Simulation summary

[PBEsol] MoAlB MAB phase, neutral Mo-site vacancy, vs. pure elements, 30 atoms/cell: E_f = 2.93 eV
[vdW-DF-cx] 1T-HfS2 (space group P-3m1), sheet, 1 layer (remark: doubtful: it includes the strain energy of another functional's geometry): ΔHf = -1.73 eV atom⁻¹
[LDA] Ge2SiC (11-20) (space group #160), 5.3 Å thin film: theoretical energy gap = 0.00 eV
[PBE] ordered Hf0.75Zr0.25Se2 (space group #10), sheet, thickness of 2 layers: IP = 5.45 eV